CaPb4Se4S (space group I4/m)
functional: DFT (PBEsol)
remark: doubtful
static ε_r: 68

Sr3Se2Te (space group P-3m1)
functional: GLLB-SC
m_e*: 0.40 m₀